First-principles data

Formula  Space group  Case  Functional  N(E) within ~0.2 eV of EF [states/eV per atom]
Y2Sc2Se3S  Pm, No. 6  -  r2SCAN+rVV10  0.225
In5N2P2As  R3m, No. 160  +0.8% biaxial strain in the (0001) plane  r2SCAN+SOC  0.069